ThPuS₄ (P4/mmm) | DFT-r2SCAN | enthalpy of formation -2.05 eV per atom
CaB₂C (P4₂/mbc) | DFT-r2SCAN | enthalpy of formation -0.35 eV per atom
CaSc₅In₃ (P6₃/mcm) | DFT-r2SCAN | enthalpy of formation -0.44 eV per atom
MgRuP (P4/nmm) | DFT-r2SCAN | enthalpy of formation -0.64 eV per atom
Fe₃NiP₂ (Pmc2₁) | DFT-r2SCAN | enthalpy of formation -0.32 eV per atom
Co4PdPt4 (I4/mmm) | DFT-r2SCAN | enthalpy of formation -0.07 eV per atom
La₃AgZn₈ (R3m) | DFT-r2SCAN | enthalpy of formation -0.26 eV per atom
BaTeCl6 (C2/m) | r2SCAN+rVV10 | enthalpy of formation -1.57 eV per atom
Cs₃PaPu₃Se₈ (R3̄m) | r2SCAN+rVV10 | enthalpy of formation -1.80 eV per atom
Ta₆AlSi (Pm3̄) | DFT-r2SCAN | enthalpy of formation -0.23 eV per atom
Cu₁₄ZnAl (Amm2) | DFT-r2SCAN | enthalpy of formation -0.05 eV per atom
K₂CePaSe₄ (P2/m) | r2SCAN+rVV10 | enthalpy of formation -1.78 eV per atom
Na₂Sc₂PaS₆ (C2/m) | DFT-r2SCAN | enthalpy of formation -1.96 eV per atom
Fe₁₀OF₁₉ (P1) | r2SCAN+U | enthalpy of formation -2.48 eV per atom
AgIn3Sn2Se8 (R3m) | r2SCAN+rVV10 | enthalpy of formation -0.50 eV per atom
K₂MnGeSe₄ (I4̄2m) | r2SCAN+rVV10 | enthalpy of formation -1.00 eV per atom
SrCu₄F₁₂ (Im3̄) | DFT-r2SCAN | enthalpy of formation -2.18 eV per atom
CsIF₄ (I4/mcm) | DFT-r2SCAN | enthalpy of formation -2.05 eV per atom
HfWCr (Imma) | DFT-r2SCAN | enthalpy of formation -0.02 eV per atom
CaPdZn₄ (F4̄3m) | DFT-r2SCAN | enthalpy of formation -0.40 eV per atom
Hf3NiRh2Ga3 (P-62m) | DFT-r2SCAN | enthalpy of formation -0.81 eV per atom
BaZn₂AlGe (I4mm) | DFT-r2SCAN | enthalpy of formation -0.37 eV per atom
Sr2YPaP4 (P2/m) | r2SCAN+rVV10 | enthalpy of formation -1.55 eV per atom
CaCuScS3 (P21/m) | DFT-r2SCAN | enthalpy of formation -1.81 eV per atom